Computed values

When a N–Si defect pair (N_O–Si_Zr) in monoclinic zirconium oxide (charge +2, spin 1/2, on the O site with 3 Zr at a mean 2.09 Å, about C1 symmetry, nucleus: O with 3 Zr at 2.05 to 2.15 Å, 2.69 Å from the atom with the most spin) is calculated with r2SCAN on HSE06 geometries (remark: the sign means little, as η is near 1), the quadrupole coupling eQVzz/h of ¹⁷O is 0.76 MHz.
When a S–Ta defect pair (S_O–Ta_Hf) in monoclinic hafnium dioxide (charge 0, spin 1/2, on the O site with 3 Hf at a mean 2.08 Å, about C1 symmetry, nucleus: O with 1 Ta at 2.11 Å and 3 Hf at 2.14 to 2.25 Å, 2.11 Å from the atom with the most spin) is calculated with PBEsol on HSE06 geometries (remark: the sign means little, as η is near 1), the quadrupole coupling eQVzz/h of ¹⁷O is -0.89 MHz.
When a C–Li defect pair (C_Si–Li_i) in alpha-quartz silicon dioxide (No. 154) (charge 0, spin 1/2, about C1 symmetry, nucleus: O with 1 C at 1.35 Å and 1 Si at 1.64 Å, 1.35 Å from the atom with the most spin) is calculated with r2SCAN on HSE06 geometries, the quadrupole coupling eQVzz/h of ¹⁷O is -9.35 MHz and the net spin on the atom (in its Voronoi cell) is 0.090 electrons.
When a Fe–Si defect pair (Fe_Ga–Si_Ga) in monoclinic gallia (charge +1, spin 5/2, on the Ga site with 4 O at a mean 1.84 Å and the Ga site with 6 O at a mean 2.00 Å, about Cs symmetry, nucleus: O with 2 Ga at 1.83 to 1.94 Å and 1 Fe at 1.95 Å, 1.95 Å from the atom with the most spin, mean of 2 alike) is calculated with r2SCAN on HSE06 geometries, the quadrupole coupling eQVzz/h of ¹⁷O is 4.15 MHz and the net spin on the atom (in its Voronoi cell) is 0.159 electrons.
When Re on Sn's site in rutile SnO2 (P42/mnm) (charge +2, spin 1/2, about D2h symmetry, nucleus: O with 3 Sn at 2.04 to 2.07 Å, 5.67 Å from the atom with the most spin, mean of 4 alike) is calculated with r2SCAN on HSE06 geometries, the quadrupole coupling eQVzz/h of ¹⁷O is 6.39 MHz and the net spin on the atom (in its Voronoi cell) is 0.001 electrons.
We ran r2SCAN on HSE06 geometries on a vacancy of Si in HfSiO4 (I41/amd) (charge +2, spin 2, about Cs symmetry, nucleus: O with 2 Hf at 2.08 to 2.13 Å and 1 O at 2.20 Å, with the most spin) (remark: a lower, rearranged state exists; the state is in doubt) and found that its quadrupole coupling eQVzz/h of ¹⁷O is -14.4 MHz and its net spin on the atom (in its Voronoi cell) is 0.846 electrons.
When a N–Ta defect pair (N_O–Ta_Hf) in ordered Hf0.5Zr0.5O2 (No. 7) (polar orthorhombic phase, Hf and Zr in alternate (001) planes, charge -1, spin 1/2, on the O site with 2 Hf and 2 Zr at a mean 2.19 Å, about C1 symmetry, nucleus: O with 1 Ta at 2.07 Å, 1 Zr at 2.13 Å and 1 Hf at 2.15 Å, 2.07 Å from the atom with the most spin) is calculated with r2SCAN on HSE06 geometries, the quadrupole coupling eQVzz/h of ¹⁷O is 2.21 MHz and the net spin on the atom (in its Voronoi cell) is 0.030 electrons.
We ran r2SCAN on HSE06 geometries on a Hf–H defect pair (Hf_Al–H_i) in corundum (aluminium oxide) (charge +1, spin 1/2, about C1 symmetry, nucleus: O with 4 Al at 1.88 to 2.00 Å and 1 H at 2.03 Å, 2.03 Å from the atom with the most spin, mean of 2 alike) (remark: this charge is never the stable one) and found that its quadrupole coupling eQVzz/h of ¹⁷O is 1.96 MHz and its net spin on the atom (in its Voronoi cell) is 0.049 electrons.
We ran r2SCAN on HSE06 geometries on F on O's site next to N on O's site in anatase TiO2 (I41/amd) (charge +1, spin 1/2, about Cs symmetry, nucleus: O with 3 Ti at 1.92 to 2.00 Å, 3.05 Å from the atom with the most spin, mean of 2 alike) (remark: this charge is never the stable one) and found that its quadrupole coupling eQVzz/h of ¹⁷O is 1.03 MHz and its net spin on the atom (in its Voronoi cell) is 0.015 electrons.
When La replacing Zr (La_Zr) in zirconium orthosilicate (No. 141) (charge +1, spin 1, about C1 symmetry, nucleus: O with 1 Si at 1.66 Å and 2 Zr at 2.20 to 2.30 Å, 2.26 Å from the atom with the most spin) is calculated with DD-PBE0 on HSE06 geometries (remark: the defect's images may have set the spin's place; the sign means little, as η is near 1), the quadrupole coupling eQVzz/h of ¹⁷O is 4.18 MHz.
When Na replacing Mg (Na_Mg) in magnesia (No. 225) (charge 0, spin 1/2, about Cs symmetry, nucleus: O with 6 Mg at 2.08 to 2.12 Å, 2.92 Å from the atom with the most spin) is calculated with r2SCAN on HSE06 geometries (remark: HSE06, which gave the structure, may spread the hole too far; its structure isn't quite that of the measured centre), the quadrupole coupling eQVzz/h of ¹⁷O is -0.48 MHz and the net spin on the atom (in its Voronoi cell) is 0.025 electrons.
When an Al–Al defect pair (Al_Ge–Al_Ge) in rutile germanium oxide (No. 136) (charge 0, spin 1, about Cs symmetry, nucleus: O with 2 Ge at 1.88 Å and 1 Al at 1.89 Å, 2.65 Å from the atom with the most spin, mean of 2 alike) is calculated with r2SCAN on HSE06 geometries, the quadrupole coupling eQVzz/h of ¹⁷O is 6.21 MHz and the net spin on the atom (in its Voronoi cell) is 0.058 electrons.
When an Al–N defect pair (Al_La–N_O) in A-lanthanum(III) oxide (charge +2, spin 1/2, on the O site with 4 La at a mean 2.39 Å, about C1 symmetry, nucleus: O with 5 La at 2.42 to 2.98 Å, 3.14 Å from the atom with the most spin) is calculated with r2SCAN on HSE06 geometries, the quadrupole coupling eQVzz/h of ¹⁷O is 0.83 MHz and the net spin on the atom (in its Voronoi cell) is 0.028 electrons.